DFT results

r2SCAN predicts that Ca2PdZn4Ga3 (P-4m2) has a ρλ figure of merit along the worst transport axis of 24.7 ×10⁻¹⁶ Ω m².
r2SCAN+rVV10 predicts that orthorhombic YTe5 (Cmcm) has a bandwidth of hyperbolic dispersion of 1.04 eV and an average imaginary part of the interband relative permittivity (800–2500 nm) of 17.
r2SCAN gives monoclinic AgGa3Al2 (C2/m) a per-atom electron population of the occupied Al(3p) states of 2.0 and a mean energy of the filled aluminum 3p states measured from the Fermi level of -4.45 eV.
r2SCAN shifted to the HSE06 gap+SOC gives rhombohedral Ag2PbMgCl6 (R3) an optical absorption edge at 1 μm⁻¹ (direct transitions only) of 3.98 eV, a computed absorption onset energy minus bandgap of 0.11 eV, an optical absorption edge at 10 μm⁻¹ (direct transitions only) of 4.37 eV, a 589 nm absorption coefficient due to k-conserving transitions of 0.00 per μm and a η_max of an ideal 0.5 μm thick solar cell (direct transitions only) of 0.0 %.
r2SCAN+rVV10 predicts that monoclinic Y4SbAs2Te (P2/m) has a ρλ figure of merit along the worst transport axis of 30.5 ×10⁻¹⁶ Ω m².
r2SCAN gives BaCaMg2Si2 (P-3m1) an average imaginary part of the interband relative permittivity (800–2500 nm) of 6.2.
r2SCAN+rVV10 predicts that triclinic C24H24N2O8 (P-1) has an EFG Vzz (N) of 2.62 ×10²¹ V/m², a ηQ(N) of 0.35, a N quadrupolar coupling constant CQ (absolute value) of 1.30 MHz and a highest NQR transition frequency for N of 1.09 MHz.
r2SCAN+U gives monoclinic CdFe2AsO4 (C2/c) a computed E_gap of 0.2 eV.
r2SCAN gives VNiRuRh (Pmmm) a volume of 13 Å³ per atom.
r2SCAN gives tetragonal Sr2CuO2F2 (I4/mmm) a modulus of rigidity of 52.2 GPa, a Young's modulus E of 134 GPa, a transverse contraction ratio of 0.28, a density of 5.11 g/cm³, an incompressibility K of 101 GPa and an elastic anisotropy index Aᵁ of 0.45.
r2SCAN gives rhombohedral Ca3NpO6 (R-3) a net magnetic moment μ of 0.0 μB/atom.
r2SCAN gives hexagonal LaNiZn4 (P-6m2) an interband contribution to ε2 at 3 eV of 11 and an interband contribution to ε2 at 5 eV of 7.0.
r2SCAN predicts that Ba3InTe2O9 (P-3m1) has an interband contribution to ε2 at 0.5 eV of 0.01, an interband contribution to ε2 at 0.75 eV of 0.13, an interband contribution to ε2 at 1 eV of 0.56, an interband contribution to ε2 at 1.25 eV of 1.1, an interband contribution to ε2 at 1.5 eV of 1.9 and an interband contribution to ε2 at 2 eV of 3.3.
r2SCAN+U gives In3NpCl6 (P21/c) a formation energy per atom of -1.5 eV atom⁻¹.
r2SCAN predicts that triclinic Chevrel phase EuMo6S8 has a Eu atomic magnetic moment μ(Eu) of 6.64 μB.
r2SCAN+rVV10 predicts that monoclinic C15H18O4 (P21) has a computed Eg (direct) of 3.88 eV.
HSE06 gives cubic Np3Te4 (I-43d) a computed E_gap of 0.0 eV.
HSE06 predicts that triclinic CsNaFeBr4 (P-1) has a computed E_gap of 3.6 eV.
r2SCAN predicts that orthorhombic Mg2SbO2(AsO4) (Cmcm) has a Sb quadrupolar coupling constant CQ (absolute value) of 378 MHz, a highest NQR transition frequency for Sb of 112 MHz, an EFG Vzz (As) of 3.21 ×10²¹ V/m², a ηQ(As) of 0.83, an As quadrupolar coupling constant CQ (absolute value) of 24.2 MHz and a highest NQR transition frequency for As of 13.4 MHz.
r2SCAN predicts that hexagonal TiTaGaN (P-6m2) has a stiffness matrix element C11 of 313 GPa, a stiffness matrix element C12 of 128 GPa, a stiffness matrix element C13 of 141 GPa, a stiffness matrix element C33 of 330 GPa and a stiffness matrix element C44 of 136 GPa.
r2SCAN+rVV10 predicts that Li4Ba3Sb4 (Immm) has a stiffness matrix element C11 of 74.0 GPa, a stiffness matrix element C12 of 25.4 GPa, a stiffness matrix element C13 of 19.3 GPa, a stiffness matrix element C22 of 58.4 GPa, a stiffness matrix element C23 of 9.2 GPa and a stiffness matrix element C33 of 77.5 GPa.
r2SCAN gives rhombohedral Na4Dy3PuS8 (R-3m) a me* of 8.10 m₀.
r2SCAN+rVV10 gives C12H8Cl2N2O2Os (Pc) a DOS effective mass md* of the conduction band of 8.8 m₀, a Nc at 300 K of 6.6e+20 cm^-3, a ΔE to next CB of 0.00 eV, a mh* of 11 m₀, a m*_DOS,h of 9.4 m₀ and a Nv at 300 K of 7.2e+20 cm^-3.
r2SCAN gives CaPb2RuO6 (R-3) a Ru atomic magnetic moment μ(Ru) of 1.20 μB and an O atomic magnetic moment μ(O) of 0.05 μB.
r2SCAN gives tetragonal SrHg2F8 (I422) an energy above the ground-state hull of 16 meV atom⁻¹, a cohesive energy Ec of 2.95 eV atom⁻¹, a density of 5.82 g/cm³ and an E_form (SOC) of -2.075 eV atom⁻¹.
r2SCAN gives monoclinic Li8Bi2PdO10 (C2/m) a bulk/shear modulus ratio of 1.40, a longitudinal speed of sound of 5.32 km s⁻¹, a sound velocity vT (shear mode) of 3.22 km s⁻¹, an average sound speed v_avg of 3.56 km s⁻¹, a θD of 487 K and a minimum lattice thermal conductivity of 1.4 W m-1 K-1.
r2SCAN shifted to the HSE06 gap+SOC predicts that Na3NpO4(OH)2 (Fdd2) has an optical absorption edge at 1 μm⁻¹ (direct transitions only) of 3.36 eV, a computed absorption onset energy minus bandgap of 0.14 eV, an optical absorption edge at 10 μm⁻¹ (direct transitions only) of 4.74 eV, a 589 nm absorption coefficient due to k-conserving transitions of 0.00 per μm and a η_max of an ideal 0.5 μm thick solar cell (direct transitions only) of 1.6 %.
r2SCAN predicts that Na2Hg3S4 (Pbca) has a Bader volume averaged over Na sites of 9.8 Å^3, a Bader volume averaged over Hg sites of 25.4 Å^3 and a Bader volume averaged over S sites of 30.2 Å^3.
r2SCAN+SOC gives orthorhombic NaAu2PSe4 (I222) a magnitude of the valence-band spin splitting of 25 meV, a valence-band spin-splitting coefficient α of 0.21 eV Å, a conduction-band spin splitting of 35 meV and a CB spin-splitting coefficient α of 0.22 eV Å.
r2SCAN gives rhombohedral Ra2AmSbO6 (R-3m) a valence-band hole effective mass within the ab plane of 2.6 m₀ and a mh* along c of 3.2 m₀.
r2SCAN predicts that dellaite (Ca6Si3O11(OH)2) has a DOS effective mass md* of the conduction band of 0.54 m₀, a Nc at 300 K of 9.9e+18 cm^-3, a ΔE to next CB of 0.85 eV, a mh* of 26 m₀, a m*_DOS,h of 14 m₀ and a Nv at 300 K of 1.4e+21 cm^-3.
r2SCAN gives BaSrMo2O8 (I-4m2) an incompressibility of 60 GPa.